Computed values

Formula & Symmetry & Functional & Result \\
\hline
LiCd₂AlTe₄ & I-4 & r²SCAN+rVV10 shifted to the HSE06 gap & n(0) 2.55; optical dielectric constant 6.50; refractive index at 589 nm 2.80; optical anisotropy Δn in the long-wavelength limit 0.021; birefringence at 589 nm 0.035; optical absorption edge at 1 μm⁻¹ (direct transitions only) 2.42 eV \\
Fr₂LiCeI₆ & Fm-3m & r²SCAN+U shifted to the HSE06 gap & n(0) 1.81; optical dielectric constant 3.28; refractive index at 589 nm 1.85; Abbe number 31; optical absorption edge at 1 μm⁻¹ (direct transitions only) 4.56 eV; calculated absorption onset energy minus bandgap 0.50 eV \\
C15H17ClN2O & P-1 & r²SCAN+rVV10 shifted to the HSE06 gap & n(0) 1.95; optical dielectric constant 3.79; refractive index at 589 nm 2.11; optical anisotropy Δn in the long-wavelength limit 0.726; birefringence at 589 nm 1.003; optical absorption edge at 1 μm⁻¹ (direct transitions only) 2.36 eV \\
K2Zr(C2O4)3·2H2O & C2/c & r²SCAN+rVV10 shifted to the HSE06 gap & n(0) 1.59; optical dielectric constant 2.53; refractive index at 589 nm 1.61; optical anisotropy Δn in the long-wavelength limit 0.107; birefringence at 589 nm 0.115; Abbe number 43 \\